When triclinic Gd₃NCl₆ (space group #2) is calculated with r²SCAN, the T_CW is -12 K. When Tl3OsBr7 (space group P1) is calculated with r2SCAN+rVV10, the T_CW is -75 K. We ran r²SCAN on LiHgPd2F8 (space group C2/m) and found that its T_CW is 203 K. We ran r2SCAN+rVV10 on MnSb4SeS6 (space group C2/m) and found that its T_CW is -89 K. We ran r2SCAN+U on monoclinic MnCrGeF₆ (space group #9) and found that its T_CW is -10 K. We ran r2SCAN+U on Na2ZnNiF6 (space group P21/c) and found that its T_CW is -5.9 K. When NaAc2OsO6 (space group P21/c) is calculated with r²SCAN, the T_CW is -95 K. We ran r2SCAN+U on Y2MgCoO6 (space group P21/c) and found that its T_CW is -4.6 K.